DFT results

MgZnBrCl₃, atomically thin sheet | PET-OMAD-S (machine-learned potential) | energy of mixing from MgZnBr4 and MgZnCl4 as such sheets: -2.145 meV/atom
Mg₂Zn₂Br₇Cl, atomically thin sheet | PBEsol+D3(BJ) (remark: doubtful: it includes the strain energy of another functional's geometry) | energy of mixing from MgZnBr4 and MgZnCl4 as such sheets: 4.663 meV/atom